First-principles data

[optB88-vdW//rev-vdW-DF2] elementary step CH₃NCH₂* → CH₃N* + CH₂* on NiSi(111) with mixed Ni/Si termination (remark: the same calculation in rev-vdW-DF2 missed its lab check): forward barrier Ea,fwd, referenced to the adsorbed reactant = 1.11 eV, transition-state energy referenced to the vapour-phase reactant = -1.30 eV
[RPBE//rev-vdW-DF2] reaction Cu(acac)2* → Cu(acac)* + acac* on Al-terminated θ-CuAl2(001), acac: acetylacetonate (remark: a bond is so stretched that an adsorbate may be little more than its pieces; the saddle has no imaginary mode on a rigid slab; the surface itself rearranges; it probably has a faster way to split): forward barrier Ea,fwd, referenced to the adsorbed reactant = 0.13 eV
[r²SCAN+rVV10//rev-vdW-DF2] dissociation of CH₃N* into CH₃* and N* on Si-terminated hexagonal MoSi₂(101̄1) (remark: the same calculation in rev-vdW-DF2 missed its lab check): forward barrier Ea,fwd, referenced to the adsorbed reactant = 2.32 eV
[rev-vdW-DF2] the reaction SiH4* → SiH3* + H* on Rh(111) precovered with 7.0 Cl per nm², 1.01 nm² cell (remark: this method missed its lab check on clean surfaces' barriers; an adsorbed state may be short-lived; it may split as it lands): forward barrier Ea,fwd, referenced to the adsorbed reactant = 0.02 eV
[rev-vdW-DF2] the reaction CH2NH2* → CH2NH* + H* on Co/Si-terminated CoSi(100) (remark: this method missed its lab check): forward barrier Ea,fwd, referenced to the adsorbed reactant = 1.32 eV
[optB88-vdW//rev-vdW-DF2] reaction tmeda* → CH3N(CH2)CH2CH2N(CH3)CH3* + H* on Si-terminated CoSi2(111), tmeda: tetramethylethylenediamine (remark: the same calculation in rev-vdW-DF2 missed its lab check): forward barrier Ea,fwd, referenced to the adsorbed reactant = 1.32 eV, transition-state energy referenced to the vapour-phase reactant = -0.38 eV
[r²SCAN+rVV10//rev-vdW-DF2] reaction Mo((CH3)3CN)2* → Mo(CH3C(CH2)(CH3)N)((CH3)3CN)* + H* on Mo(110) (remark: the same calculation in rev-vdW-DF2 missed its lab check; a ligand is bound by another atom than usual): forward barrier Ea,fwd, referenced to the adsorbed reactant = 0.65 eV
[RPBE//rev-vdW-DF2] CCHCHC(C)O(a) → CCHCHCC(a) + O(a) on the Ir(211) facet (remark: the barrier may be far too high, as the path may not begin at the reactant's lowest pose): forward barrier Ea,fwd, referenced to the adsorbed reactant = 1.39 eV
[rev-vdW-DF2] reaction Ru(acac)* → Ru* + acac* on Ru(10-15), acac: acetylacetonate (remark: this method missed its lab check): forward barrier Ea,fwd, referenced to the adsorbed reactant = 0.53 eV
[RPBE//rev-vdW-DF2] decomposition of adsorbed Ta(NH₂)F₅ to adsorbed Ta(NH)F₅ and adsorbed H on the nitrogen-terminated (101̄1) face of ε-TaN (remark: a bond is so stretched that an adsorbate may be little more than its pieces; the barrier may be far too high, as the path may not begin at the reactant's lowest pose; further bonds break past the saddle): forward barrier Ea,fwd, referenced to the adsorbed reactant = 1.40 eV
[r²SCAN+rVV10//rev-vdW-DF2] reaction CH3NCH2* → CH3NCH* + H* on Si-terminated ZrSi2(021) (axes c < a < b) (remark: the same calculation in rev-vdW-DF2 missed its lab check): forward barrier Ea,fwd, referenced to the adsorbed reactant = 0.88 eV, transition-state energy referenced to the vapour-phase reactant = -1.10 eV
[r²SCAN+rVV10//rev-vdW-DF2] the reaction CH2NCH2* → CH2NCH* + H* on Si-terminated tetragonal WSi2(112) (remark: the same calculation in rev-vdW-DF2 missed its lab check): forward barrier Ea,fwd, referenced to the adsorbed reactant = 1.20 eV
[r²SCAN+rVV10//rev-vdW-DF2] CNH₂* → CNH* + H* on Al/Sc-terminated Al₃Sc(111) (remark: the same calculation in rev-vdW-DF2 missed its lab check): forward barrier Ea,fwd, referenced to the adsorbed reactant = 1.22 eV
[rev-vdW-DF2] Ti(NH)F₂* → Ti(HF)NF* on N/Ti-terminated TiN(100) (remark: this method missed its lab check): forward barrier Ea,fwd, referenced to the adsorbed reactant = 2.85 eV
[r²SCAN+rVV10//rev-vdW-DF2] Mo(NH₂)(CO)₃* dissociation to Mo(CO)₃* + NH₂* on β-Mo₂N(001) (Mo/N termination) (remark: the same calculation in rev-vdW-DF2 missed its lab check): forward barrier Ea,fwd, referenced to the adsorbed reactant = 0.78 eV
[RPBE//rev-vdW-DF2] surface reaction Rh(CH₂CHCH₂)(CO)₂(a) → Rh(CO)₂(a) + CH₂CHCH₂(a) on Si-terminated MnP-structured RhSi(011) (axes b < a < c) (remark: the top lies below the separated reactants or products): forward barrier Ea,fwd, referenced to the adsorbed reactant = -0.15 eV, transition-state energy referenced to the vapour-phase reactant = -1.18 eV